Computed values

We ran r2SCAN, for the best-conducting or the mean polarisation on Sc<sub>3</sub>SiN<sub>2</sub> (P6<sub>3</sub>/mmc, No. 194) (remark: above a zero of ε1 at 3.24 eV that is too damped to count) and found that its energy of the lowest plasmon for the best-conducting or the mean polarisation is 13.95 eV. When SrThAs2 (I41/amd) (temperature: 300, grain: 50) is calculated with Boltzmann equation in PET-OMat, on a structure that the potential relaxed and DFT didn't, the mean lattice thermal conductivity in grains of 50 nm at 300 K by the Boltzmann equation in a learned potential is 3.50 W/(m K). When TaV<sub>2</sub>P (131) (Cmcm, No. 63) is calculated with DFT-r2SCAN, the surface energy is 2.69 J/m². We ran r2SCAN+rVV10 on Cs<sub>4</sub>SeCl<sub>2</sub> (Cmmm, No. 65) and found that its calculated least direct gap is 1.79 eV. We ran DFT-HSE06 on Al<sub>2</sub>SiSe (I-42d, No. 122) and found that its calculated least direct gap is 1.97 eV. When AlSe (11-20) (R3m, No. 160) is calculated with r2SCAN+rVV10, the surface energy is 0.87 J/m². When MgPtTeO<sub>6</sub> (P-31c, No. 163) is calculated with Boltzmann equation in r2SCAN, the share of the lattice thermal conductivity that is tunnelling between modes at 300 K by the Boltzmann equation in r2SCAN is 1.72 %, the ratio of the best direction's lattice thermal conductivity to the worst's at 300 K by the Boltzmann equation in r2SCAN is 3.93, the lattice thermal conductivity in its worst direction at 300 K by the Boltzmann equation in r2SCAN is 5.83 W/(m K), the mean width of the phonons, as a share of their frequency, at 300 K by the Boltzmann equation in r2SCAN is 0.90 % and the mean lattice thermal conductivity in r2SCAN at 300 K is 17.2 W/(m K). We ran r2SCAN, with independent particles on BaIr<sub>3</sub>Al<sub>4</sub> (P4/mmm, No. 123) (gap: HSE06) and found that its thickness for an optical density of 3 at 193 nm is 93 nm, its film's refractive index n at 193 nm is 1.22 and its film's extinction coefficient k at 193 nm is 1.19. When Sc<sub>4</sub>InSe<sub>6</sub> (Cmcm, No. 63) is calculated with isotropic Eliashberg theory in r2SCAN, the superconducting temperature by isotropic Eliashberg theory is 0.0 K. We ran DFT-r2SCAN on MnFeB<sub>6</sub> (Cm, No. 8) and found that its volume is 7.4 Å³ per atom. We ran r2SCAN+rVV10 on MgHgO<sub>2</sub> (R-3m, No. 166) and found that its volume is 13.1 Å³ per atom. When L10 FePd (101) (P4/mmm, No. 123) is calculated with DFT-r2SCAN, the work function is 4.61 eV. When Na<sub>3</sub>MgBiSe (Cc, No. 9) is calculated with r2SCAN+rVV10, the density is 3.81 g/cm³, the energy above competing phases is 82 meV/atom and the cohesive energy is 2.55 eV/atom. When NaSbSe2 (R-3m) is calculated with DFT-r2SCAN, the bulk modulus is 40 GPa. We ran DFT-r2SCAN on CoNiB<sub>2</sub> (110) (Amm2, No. 38) and found that its surface energy is 1.93 J/m². When thiospinel CoRh<sub>2</sub>S<sub>4</sub> (Fd-3m, No. 227) is calculated with HSE06, on the structure from r2SCAN+rVV10, the electronic permittivity in HSE06 is 12.59.